## Sr₂V₂O₇ (strontium vanadium oxide) (P-1, triclinic)
r²SCAN results
square root of the per-axis mean-square displacement (MSD) of Sr at 0 K: 0.042 Å
square root of the per-axis mean-square displacement (MSD) of V at 0 K: 0.040 Å
square root of the per-axis mean-square displacement (MSD) of O at 0 K: 0.063 Å

## BaZnCr2O8 (R-3)
r²SCAN results
square root of the per-axis mean-square displacement (MSD) of Ba at 0 K: 0.041 Å
square root of the per-axis mean-square displacement (MSD) of Zn at 0 K: 0.045 Å
square root of the per-axis mean-square displacement (MSD) of Cr at 0 K: 0.040 Å
square root of the per-axis mean-square displacement (MSD) of O at 0 K: 0.063 Å